Sn3SSe5 (space group Cm), sheet, 4 layers by LDA (remark: doubtful) => valence band maximum below the vacuum level 6.10 eV
TaW (space group Cmmm) by vdW-DF => density of states within about 0.2 eV of the Fermi energy 0.735 states/eV per atom, mean carrier speed at the Fermi energy 6.436 10⁵ m/s